Computed values

Ni6CuAu (P2/m), 1 + 1 superlattice by LDA => calculated band gap 0.00 eV